Calculated properties

Task: estimate the revPBE+D3(BJ) result for BiTe (P-3m1).
Answer: calculated energy of the lowest unoccupied state relative to the highest occupied state 0.054 eV

Q: What does DFT-LDA give for the point defect P_Se (site 3 of 3) in TiSn₂Se₆ (P3̄m1, No. 164) (1 in 24) (remark: doubtful: the moment doesn't fit the electron count, so bands are partly filled on this k-mesh)?
A: The calculated energy of the lowest unoccupied state relative to the highest occupied state is 0.000 eV.

Q: What does DFT-LDA give for the point defect Pb_Sb in Bi₅Sb₃ (R3m, No. 160) (1 in 12)?
A: The calculated energy of the lowest unoccupied state relative to the highest occupied state is 0.000 eV.

Q: What does GGA-PBEsol give for the point defect V_As× (site 2 of 3) in Al₂AsSb (P3m1, No. 156) (48-atom cell)?
A: The calculated energy of the lowest unoccupied state relative to the highest occupied state is 0.000 eV.

Task: estimate the HSE06@PBE result for the point defect As_S in NaLi₂PS₄ (I4̄, No. 82) (1 in 16).
Answer: calculated energy of the lowest unoccupied state relative to the highest occupied state 1.295 eV, total magnetization of the cell 1 μB and maximum atom-resolved spin moment 0.278 μB

Task: estimate the RPBE result for WMo2Si6 (C222).
Answer: calculated energy of the lowest unoccupied state relative to the highest occupied state 0.000 eV

Task: estimate the revPBE+D3(BJ) result for the point defect Sb_Ga× (site 1 of 2) in InGa₃Sb₄ (P4̄m2, No. 115) (32-atom cell).
Answer: calculated energy of the lowest unoccupied state relative to the highest occupied state 0.000 eV

Q: What does r2SCAN meta-GGA give for the point defect Nᵢ× in half-Heusler YNiBi (24-atom cell)?
A: The calculated energy of the lowest unoccupied state relative to the highest occupied state is 0.000 eV.